DFT results

VTeSe4 (space group No. 12), 2D form, 1 layer | DFT-LDA | electronic density of states near the Fermi level (within about 0.2 eV): 0.499 states/eV per atom | spin polarization near E_F: 90.84 % | maximum site-projected spin moment: 1.168 μB